Calculated properties

Ca-Si co-doped wurtzite AlN with 16.7% Ca and 16.7% Si on the cation sites, zero stress, one Al32Ca8Si8N48 special quasirandom structure (SQS) / hybrid DFT (HSE06) (remark: the same calculation in r2SCAN+rVV10 missed its lab check; functionals disagree widely) / thickness-mode electromechanical coupling coefficient kt² 2.1 %
gaseous SnCl2(NH2)2⁺, doublet, cation of: diamidodichlorotin / ωB97X-D3(BJ) / Sn–Cl distance (center to ligand) 2.251 Å / minimum Sn–N distance between central atom and ligand 1.955 Å / maximum centre-to-ligand Sn–N distance 2.208 Å / Cl-Sn-Cl bond angle 117 degrees / smallest angle between Sn–Cl and Sn–N bonds at the same Sn atom 97 degrees / θ_max(Cl–Sn–N) 119 degrees
In,Nb-codoped polar orthorhombic HfO2 (Pca2₁) with 3.12% In and 3.12% Nb on the cation sites, zero stress, one Hf30InNbO64 special quasirandom structure (SQS) / r2SCAN+rVV10 / effective coordination number of In 6.7 / average first-shell bond length of In 2.196 Å / effective coordination number of Hf 6.8 / average first-shell bond length of Hf 2.131 Å / effective coordination number of Nb 6.5 / average first-shell bond length of Nb 2.045 Å
the gas-phase reaction Lu(NMe2)3 → LuH(NMe2)2 + MeN=CH2 / CCSD(T)//PBE0-D3(BJ) (remark: not checked against measurements) / ΔH(298 K) of reaction 182.8 kJ mol⁻¹
insertion channel of the gas-phase SiCl2 + SiF4 reaction leading to SiCl2FSiF3 / transition-state theory with Eckart tunneling on ωB97M-V//ωB97X-D3(BJ) (remark: this method missed its lab check on rates; may be far slower at low pressure) / log10 rate constant (cm3 molecule-1 s-1, 100 °C, high-P limit) -25.0 / log10 rate constant (cm3 molecule-1 s-1, 200 °C, high-P limit) -22.7 / log10 rate constant (cm3 molecule-1 s-1, 300 °C, high-P limit) -21.1 / log10 rate constant (cm3 molecule-1 s-1, 400 °C, high-P limit) -20.0
otherwise chlorine-terminated Ge(001) 2x1 surface, reaction H* + H* → H2(g) (recombinative desorption) at the two atoms of one dimer (Ge-H and Ge-H), in-plane supercell area 2.56 nm² / HSE06-D3(BJ)//r2SCAN+rVV10 (remark: r2SCAN+rVV10 missed its lab check on barriers) / Ea 2.22 eV / ΔE‡_rev (adsorbed products) 0.98 eV
Be-Hf co-doped wurtzite AlN with 16.7% Be and 16.7% Hf on the cation sites, zero stress, one Al32Be8Hf8N48 special quasirandom structure (SQS) / DFT (r2SCAN) (remark: the same calculation in r2SCAN+rVV10 missed its lab check) / thickness-mode electromechanical coupling coefficient kt² 14.6 %
amorphous Al2O3 with 7.2 OH/nm², MoO2Cl2 adsorbed on a full inhibitor layer of butylphosphonic acid (bound by BuPO3H2 + OH* → PC4H10O3* + H2O; 5.4 per nm²), in-plane cell area 1.11 nm² / rev-vdW-DF2//r2SCAN+rVV10 (remark: not checked against measurements; one patch of a glass that a learned potential made; the reference layer relaxed to a lower form; the slab has a lower form) / adsorption energy of the intact molecule, negative when bound -0.31 eV
EtCOOH adsorbed on bare NiSi(010), in the setting Pnma, whose b is the shortest axis, molecular adsorbate, areal density 0.89 nm⁻² / r2SCAN+rVV10 (remark: the thin slab distorts; the surface is metastable, as it has a lower form; at best metastable, as a reacted form is lower in r2SCAN+rVV10; a bond of the surface opens) / surface deformation energy 0.25 eV / deformation energy of the adsorbate 3.17 eV / adsorbate-surface interaction energy E_int at the adsorbed geometry -5.42 eV / non-local van der Waals contribution to the adsorption energy -0.44 eV
a-In-Ga-O (cation ratio In:Ga = 1:1), Ga atom (with a share of the trapped electrons; neighbours O at 1.89, 1.90 and 1.92 Å; nearest metal Ga at 2.50 Å; 1.72 Å from the defect) at an O vacancy (charge 0; the missing O was bonded to 3 Ga; nearest metals Ga at 1.5 Å, Ga at 1.7 Å, Ga at 2.5 Å, In at 3.0 Å and Ga at 3.3 Å) / LAK ΔSCF on r2SCAN geometries (remark: not checked against measurements; a learned potential made the glass) / Ga 2p core-level binding energy shift relative to the Ga average in the defect-free film -0.47 eV
gas-phase reaction [V(SH)4]2 → 2 V(SH)4 / a collision-limit estimate on r2SCAN-D4//PBE0-D3(BJ) (remark: not checked against measurements; a ground state's spin is unsure) / upper-bound log10 k(p→∞) at 200 °C, with k in s⁻¹ 12.7
single Cu adatom at an A-type step on Cu(111) with Sn in every other edge site / r2SCAN+rVV10 (remark: this method missed its lab check on metal adatoms; the added element's arrangement is assumed; one such structure, met by chance) / free-atom-referenced adsorption energy once the atom has entered or restructured the surface -3.922 eV
Al(hfac) adsorbed on Rh(211), hfac: hexafluoroacetylacetonate / rev-vdW-DF2 / net Bader charge of the adsorbate 0.51 e / work-function difference between the surface with and without the adsorbate, one adsorbate per 1.78 nm² 0.27 eV / top harmonic vibrational frequency of the adsorbed species 3096 cm⁻¹
w-Al0.67Sc0.33N with Be at 18.8% of the metal sites and charge-balancing vacancies at 6.25% of the N sites, σ = 0, monodomain, single SQS configuration, Al23Sc16Be9N45 / DFT (LDA) (remark: the same calculation in r2SCAN+rVV10 missed its lab check) / piezoelectric charge constant d33 42.6 pm/V / piezoelectric charge constant d31 -14.7 pm/V / piezoelectric charge constant d15 -0.8 pm/V / film piezoelectric modulus d33,f under substrate clamping, along c 19.67 pm/V
thermal ALD of Ru on Ru(0001) from Ru(cymene)(tmm), then O2, doses: 10 Pa for 2 s then 100 Pa for 10 s, with 5 s purges, cymene: p-cymene, tmm: trimethylenemethane / a mean-field microkinetic model on r2SCAN+rVV10//rev-vdW-DF2 (worse than guessing on published processes) (remark: this model missed its lab check; the model has no sink for the precursor's carbon, so any that stays limits growth; no sign that the precursor is stable) / maximum deposition temperature within the ALD window, scanned from 50 to 400 °C 400 °C
baddeleyite-type HfO2, vacancy-mediated S diffusion on the O sublattice, path: the lowest for long-range travel within one plane, charge +2 / hybrid DFT (HSE06) (remark: a rival form or path lies close; not checked against measurements) / ΔP_min, lowest principal value of the transition-state elastic dipole tensor less the orientational average of the ground-state one (P > 0 for expansion) 0.8 eV / ΔP2 (ΔP1 ≤ ΔP2 ≤ ΔP3), principal values of the saddle-point elastic dipole minus the orientation-averaged ground-state dipole, positive = expansive 7.3 eV / largest eigenvalue of ΔPij = Pij(saddle) − ⟨Pij(ground state)⟩ averaged over orientations (positive for lattice expansion) 12.0 eV
pair of neutral V and Bi atoms in vacuum, lowest electronic state found, unrestricted calculation / scalar-relativistic r2SCAN / spin-squared expectation value ⟨S²⟩ at 0.7 Å 0.00 / spin-squared expectation value ⟨S²⟩ at 0.8 Å 0.00 / spin-squared expectation value ⟨S²⟩ at 0.9 Å 0.00 / spin-squared expectation value ⟨S²⟩ at 1 Å 0.00 / spin-squared expectation value ⟨S²⟩ at 1.1 Å 0.00 / spin-squared expectation value ⟨S²⟩ at 1.2 Å 6.16
SiCl3CH3/TiSi(210) adsorption system (Si-terminated surface, crystal axes chosen so that b < c < a) / optB88-vdW//rev-vdW-DF2 (remark: the same calculation in rev-vdW-DF2 missed its lab check on binding energies) / adsorption Gibbs free energy ΔG_ads(T, p) at T = 200 °C and p = 10 Pa, harmonic approximation 0.51 eV / adsorption Gibbs free energy ΔG_ads(T, p) at T = 300 °C and p = 10 Pa, harmonic approximation 0.75 eV / adsorption Gibbs free energy ΔG_ads(T, p) at T = 400 °C and p = 10 Pa, harmonic approximation 0.99 eV
amorphous InGaZnO4 (cooled at 3 K/ps), O atom (bonded to 2 In, 1 Ga and 1 Zn; 2.70 Å from the defect) at an O vacancy (charge +2; the missing O was bonded to 2 In, 1 Ga and 1 Zn; nearest metals In at 2.0 Å, Zn at 2.1 Å, Ga at 2.3 Å, In at 2.8 Å and In at 2.8 Å) / LAK on r2SCAN geometries (remark: such values missed their lab check; a learned potential made the glass; includes a lasting rearrangement of the glass) / C_Q (e²qQ/h) of ¹⁷O -1.38 MHz
intermetallic NiAl (space group Pm-3m, No. 221), vacancy-mediated migration of Au, Al-site substitutional–vacancy pair, vacancy also on the Al site / DFT (r2SCAN) (remark: this method missed its lab check) / extrinsic diffusion activation energy (fixed vacancy concentration) 2.31 eV
pair of neutral Na and Ge atoms in vacuum, lowest-energy electronic solution found, head-on encounter, energy as ECM / scalar-relativistic LDA (remark: not checked against measurements) / distance of closest approach at 1000 eV 0.4425 Å / distance of closest approach at 3000 eV 0.2918 Å
reaction 3 RuSi(s) + RuH2(PF3)4(g) → 4 RuP(s) + 3 SiF4(g) + H2(g) / RPBE//rev-vdW-DF2 (remark: this method missed its lab check, putting depositions too far uphill) / electronic energy change of the reaction, ΔE -8.19 eV / ΔrG at 200 °C, pi = 1 bar for every gas -10.25 eV / ΔrG at 300 °C, pi = 1 bar for every gas -10.65 eV / ΔrG at 400 °C, pi = 1 bar for every gas -11.03 eV
CH3CH2CH3 on Al-terminated Al3Ti(110) / detailed balance with unit sticking on r2SCAN+rVV10//rev-vdW-DF2 (remark: the same calculation in rev-vdW-DF2 missed its lab check on binding energies) / desorption rate constant at 200 °C, log10(k/s⁻¹) 12.5 / desorption rate constant at 300 °C, log10(k/s⁻¹) 12.8 / desorption rate constant at 400 °C, log10(k/s⁻¹) 13.0
orthorhombic (Pca2_1) HfO2(001) ferroelectric capacitor with Re(0001) electrodes at zero bias, 8 cation layers thick, hcp Re strained to match the film, abrupt interfaces, single domain, polarization relative to cubic fluorite / PBEsol on r2SCAN+rVV10 geometries (remark: the same calculation in r2SCAN+rVV10 missed its lab check; the electrode is strained by up to 5.3%; includes any change in the interface's bonding) / Φn(P away from electrode) − Φn(P toward electrode) -0.99 eV
hydroxylated α-cristobalite SiO2(101) with 4.9 single silanols per nm², etch step (*O)2SiF2 + H2O(g) → (*O)SiF2(OH) + *OH (H2O breaking the Si-O back bond; once the site has reacted with 1 HF), 1.63 nm² slab cell / rev-vdW-DF2//r2SCAN+rVV10 (remark: r2SCAN+rVV10 missed its lab check on barriers; a higher saddle may lie on the way) / energy barrier from the adsorbed state 1.32 eV / transition-state energy relative to the separated reactants 0.65 eV / reverse activation energy 0.79 eV
H-terminated Si0.5Ge0.5(100)-(2×1) (one H per dimer atom), Mo(CO)6 adsorbed, in-plane cell area 1.22 nm² / HSE06-D3(BJ)//r2SCAN+rVV10 (remark: not checked against measurements; one random arrangement of the alloy) / adsorption energy of the intact molecule, negative when bound -0.57 eV
reaction SiN(CH3)2* + H* → HN(CH3)2* + Si* on Si-terminated MnP-type RhSi(011) (axes b < a < c) / harmonic transition-state theory on RPBE//rev-vdW-DF2 (remark: only an estimate, as no saddle converged) / 200 °C forward rate constant per site at unit coverages, log10(k/s⁻¹) 7.0 / 300 °C forward rate constant per site at unit coverages, log10(k/s⁻¹) 8.1 / 400 °C forward rate constant per site at unit coverages, log10(k/s⁻¹) 8.9 / log10 of the backward rate constant in site⁻¹ s⁻¹ at 300 °C and unit coverages 4.0
conversion of the ring species cyclo[C(CC)CHCH(O)CHCHCH]* to cyclo[C(CC)CCH(O)CHCHCH]* with release of H* onto Mo(111) / optB88-vdW//rev-vdW-DF2 (remark: the same calculation in rev-vdW-DF2 missed its lab check) / ETS − EIS, with the adsorbed reactant as initial state 0.71 eV
intermediate in the aqueous oxidation of the Si-Si bond of SiH2(SiH3)-SiH3 (a cluster model of silicon) by HO2⁻, 3 further explicit waters, etchant at 1 mol/L, multistep oxidation; at this point: with the bond whole / ωB97M-V/SMD//B3LYP-D4 / Wiberg bond order (WBO) of the silicon–silicon bond to the leaving group 0.93 / IAO atomic charge at the Si centre 0.14 e / leaving-silicon IAO charge 0.53 e
a-In-Zn-O (cation ratio In:Zn = 1:1), In atom (bonded to 6 O at 2.06 to 2.23 Å), defect-free, melt-quenched sample 1 / LAK on r2SCAN geometries (remark: such values missed their lab check, which had only other elements; a learned potential made the glass) / ¹¹⁵In quadrupole coupling C_Q (eQV_zz/h) 147 MHz
coherently strained Mo on Ta(110), 3-layer film / r2SCAN+rVV10 / electron work function 4.50 eV / d_min(first layer–Ta_sub) 2.75 Å / Bader partial charge per atom in the first layer -0.18 e / absolute Hirshfeld spin moment per atom of the top layer 0.00 Bohr magnetons / top-layer d-band center, εd − EF -0.09 eV
the gas-phase dissociative electron attachment e⁻ + SiMe(OMe)3 → SiMe(OMe)2⁻ + OCH3 / ωB97M-V//ωB97X-D3(BJ) (remark: not checked against measurements) / thermochemical threshold at 0 K 4.04 eV